DFT results

Ga4NP3 [P3m1, No. 156]
functional: B1WC
remark: doubtful: the k-mesh, or the interpolation on it, may be too coarse
calculated widest gap near the Fermi level: 0.378 eV
calculated gap between filled and empty levels: 0.378 eV

MgMoN2 [P63/mmc]
functional: HSE
calculated widest gap near the Fermi level: 1.234 eV
calculated gap between filled and empty levels: 1.234 eV

In3Ga4AlSb8 [Pm], neutral Ga-on-In antisite (site 2 of 3), 32-atom cell
functional: HISS+SOC
calculated widest gap near the Fermi level: 0.457 eV
calculated gap between filled and empty levels: 0.457 eV

Rb2PtBr2I4 [I4/mmm, No. 139], Se substitutional on Br, site fraction 1/8
functional: r²SCAN
remark: doubtful: the cell's symmetry or starting geometry may have kept it from a lower structure
calculated widest gap near the Fermi level: 0.441 eV
calculated gap between filled and empty levels: 0.000 eV